Simulation summary

InBP<sub>2</sub> [P3m1]; PBEsol; lowest optical phonon at the zone centre (negative if imaginary): 71.53 cm⁻¹